amorphous Lu2O3/SiO2-doped Al2O3 (11.4 mol% Lu2O3 and 9.5 mol% SiO2) by r2SCAN+rVV10 (remark: a learned potential made the glass) → high-frequency dielectric constant 2.90, static dielectric constant 8.96
amorphous Zn77In13Si10 oxide by r2SCAN+rVV10 (remark: a learned potential made the glass) → high-frequency dielectric constant 3.95, static dielectric constant 11.8
amorphous Al2O3-SiO2 (37.9 mol% Al2O3, balance SiO2) by r2SCAN+rVV10 (remark: a learned potential made the glass) → high-frequency dielectric constant 2.50, static dielectric constant 6.28
amorphous SiO2-B2O3-La2O3-SrO (14.8 mol% SrO, 13 mol% B2O3 and 10.5 mol% La2O3, balance SiO2) by r2SCAN+rVV10 (remark: a learned potential made the glass) → high-frequency dielectric constant 2.70, static dielectric constant 8.84
amorphous Sb29S24Se24Ge23 by r2SCAN+rVV10 (remark: a learned potential made the glass) → high-frequency dielectric constant 11.3, static dielectric constant 23.6
amorphous SiO2-ZrO2-Al2O3 (17.3 mol% ZrO2 and 8.1 mol% Al2O3, balance SiO2) by r2SCAN+rVV10 (remark: a learned potential made the glass) → high-frequency dielectric constant 2.55, static dielectric constant 6.08
amorphous Ta2O5-TeO2 (26.6 mol% Ta2O5, balance TeO2) by r2SCAN+rVV10 (remark: a learned potential made the glass) → high-frequency dielectric constant 4.35, static dielectric constant 21.6
amorphous SnO2-Al2O3-ZnO (21.2 mol% Al2O3 and 9.7 mol% ZnO, balance SnO2) by r2SCAN+rVV10 (remark: a learned potential made the glass) → high-frequency dielectric constant 3.85, static dielectric constant 12.7